First-principles data

Compound, System, Theory, Remark, gas-phase electronic energy component of the Gibbs free energy of activation at 25 °C [kJ mol⁻¹], Continuum solvation contribution to ΔG‡ at 25 °C [kJ mol⁻¹], Vibrational zero-point term in the activation Gibbs energy at T = 25 °C [kJ mol⁻¹], ΔH_therm contribution to ΔG‡(25 °C) [kJ mol⁻¹], Entropic barrier −TΔS‡ at 25 °C [kJ mol⁻¹]
aqueous cleavage of the Si-O bond of Si(OSi(OH)3)F2-OSi(OH)3 (a cluster model of SiO2) by H3PO4, "3 further explicit waters, etchant at 1 mol/L, associative path", ωB97M-V/SMD//B3LYP-D4, this method missed its lab check, -108.2, 96.7, -2.6, -4.6, 69.9
"aqueous WO₂(OH)-OWO₂OH + H₂PO₄⁻ reaction (W–O cleavage, WO₃ cluster model)", "3 further explicit waters, etchant at 1 mol/L, a path on which the metal first binds the new group", ωB97M-V/SMD//B3LYP-D4, "this method missed its lab check; the metal has fewer neighbors than in many solids, so may react far more easily than its film; the metal may hold too few waters; ωB97M-V's barriers on metals are below measured ones; forms with a further bridge, which can be much lower, were left out", 84.3, -35.6, -4.2, 0.5, -2.7
aqueous germanium–germanium bond oxidation in the GeH₂(GeH₃)–GeH₃ cluster model of Ge with peracetic acid as the oxidant, "3 further explicit waters, etchant at 1 mol/L, one-step oxidation", ωB97M-V/SMD//B3LYP-D4, "this method missed its lab check; B3LYP-D4 and ωB97M-V disagree, so the saddle may be misplaced; probably too high, as this functional overestimates saddles with a long O-O bond; ωB97M-V's barriers for Ge and SiGe are far above those from measured etch rates", 111.3, -6.0, -0.4, 2.6, 49.3
the aqueous cleavage of the B-O bond of B(OH)2-OSi(OH)3 (a cluster model of borosilicate glass) by water (helped by ethylenediamine), "3 further explicit waters, etchant at 1 mol/L, associative path", ωB97M-V/SMD//B3LYP-D4, this method missed its lab check, 53.8, -8.5, -1.2, -1.0, 1.7